| Formula | Symmetry | Case | measured | Theory | Remark | Result |
|---|---|---|---|---|---|---|
| defect chalcopyrite CdAl2Te4 | I-4 | - | - | PET-OMat-S (machine-learned potential) | - | mean atomic volume 33.8 Å^3/atom |
| GeVCSn | Pmm2 | - | - | DFT (PBE) | - | enthalpy of formation 0.53 eV per atom |
| Pb2RuTaO6 | P4/mmm | +2% uniaxial strain along [001], other dimensions held | - | MACE-MPA-0 (machine-learned potential) | - | E_strain 3.939 meV per atom; uniaxial stress (+ tensile, − compressive) 4.531 GPa |
| MoRu3 | Imm2, orthorhombic | uniaxial strain ∥ [001]: +0.75% | - | DFT (PBE) | - | density of states N(E) averaged over approximately EF ± 0.2 eV 0.854 states/eV per atom; average electron speed at the Fermi level 4.927 10⁵ m/s |
| CaI2 | Pnnm | - | CaI2 (P-3m1): density = 3956 kg/m³ (298 K) | DFT (PBEsol) | - | theoretical density 4.090 g/cm³; mean NN distance 3.088 angstrom; lattice parameter along the a axis 7.009 angstrom; cell length b 7.484 angstrom; lattice constant c 4.550 angstrom; mean bond length between the I site and its 3 nearest neighbours 3.101 angstrom |
| VNBr | - | sheet, on the lattice of NbNBr | - | DFT (PBE) | - | calculated energy gap 0.00 eV |
| Rb2InGaSe4 | I-42m, tetragonal | - | - | AM05 | - | Voigt–Reuss–Hill shear modulus 12.07 GPa; Young's modulus (Voigt–Reuss–Hill average) 30.18 GPa; single-crystal elastic constant C11 34.19 GPa; single-crystal elastic constant C12 10.21 GPa; single-crystal elastic constant C13 6.62 GPa |
| La2Pb | P63/mmc, hexagonal | - | - | PET-OMat-S (machine-learned potential) | without LO-TO splitting | highest optical phonon frequency at Γ 112 cm-1 |